| formula | system | functional | remark | energy relative to the H adatom [eV] |
|---|---|---|---|---|
| subsurface interstitial H under the Mo(110) surface | the most weakly bound atom of an adsorbed layer of 10.7 H atoms/nm² (6 per cell), with the others left on the surface, most stable site up to 2.15 Å deep | r2SCAN+rVV10 on rescaled rev-vdW-DF2 geometries | the same calculation in rev-vdW-DF2 missed its lab check on pure metals | 1.11 |